Calculated properties

rev-vdW-DF2 gives MoO2Br2* → MoOBr2* + O* on Mo(110) precovered with 6.2 O/nm² (periodic surface cell of 1.12 square nanometres) (remark: the layer rearranges into a higher form than its reference, and a lower one may exist) a Mo-O distance in the transition state (breaking bond) of 2.72 Å, a magnitude of the transition state's imaginary frequency (rigid slab) of 56 cm-1, a net Bader charge on the adsorbate in the transition state of -2.13 e and a zero-point correction to the forward barrier of -0.02 eV.